DFT (PBEsol) predicts that the (001) face of Pt6Ni5P [Immm, orthorhombic] (11.5-Å-thick slab) has a work function Φ of 5.35 eV.